First-principles data

We ran LAK on r2SCAN geometries on a Zn atom (bonded to 4 O at 1.92 to 2.03 Å) in amorphous In-Ga-Zn-O (In:Ga:Zn = 1:3:2) (defect-free, quenched sample 7) (remark: such values missed their lab check; a learned potential made the glass) and found that its ⁶⁷Zn quadrupolar coupling constant C_Q is 25.3 MHz.
When a Zn atom (bonded to 4 O; to 5 O without the defect; 2.54 Å from the defect) at an O vacancy holding one H (charge +1; as H on metal; the missing O was bonded to 2 In, 1 Ga and 1 Zn; nearest metals Ga at 2.0 Å, In at 2.3 Å, In at 2.5 Å, Zn at 2.5 Å and In at 3.4 Å) in amorphous In-Ga-Zn-O (In:Ga:Zn = 5:1:3) is calculated with HSE06 on r2SCAN geometries (remark: such values missed their lab check; a learned potential made the glass), the ⁶⁷Zn quadrupolar coupling constant C_Q is 40.3 MHz.
When a Zn atom (bonded to 5 O; 3.13 Å from the defect) at interstitial H (charge +1; as a hydroxyl; nearest metals Ga at 2.5 Å, Ga at 2.6 Å, In at 2.6 Å, Ga at 2.9 Å and Zn at 3.1 Å) in a-InGaZnO4 is calculated with r2SCAN (remark: such values missed their lab check; a learned potential made the glass), the ⁶⁷Zn quadrupolar coupling constant C_Q is 29.6 MHz and the quadrupolar asymmetry parameter η_Q is 0.44.
When a Zn atom (neighbours O at 1.94, 1.96 and 2.09 Å; H at 1.75 Å; nearest metal In at 3.02 Å; 1.75 Å from the defect) at an O vacancy holding one H (charge +1; as H on metal; the missing O was bonded to 1 In and 2 Zn; nearest metals Zn at 1.8 Å, In at 2.0 Å, Zn at 3.0 Å, Zn at 3.1 Å and Ga at 3.1 Å) in amorphous In-Ga-Zn-O (In:Ga:Zn = 1:1:4) is calculated with HSE06 on r2SCAN geometries (remark: such values missed their lab check; a learned potential made the glass), the ⁶⁷Zn quadrupolar coupling constant C_Q is -18.5 MHz and the quadrupolar asymmetry parameter η_Q is 0.58.